We ran HISS on a regular Si-Si bond with added 2 H near the interface of SiO2 on Si0.75Ge0.25(001) strained to Si (1.5 Å into the Si0.75Ge0.25 from interface 1) (remark: one site in one model; one charge is only metastable; the same calculation in HSE06 missed its lab check) and found that its transition level above valence band of Si0.75Ge0.25 (+2/+1) is -1.13 eV.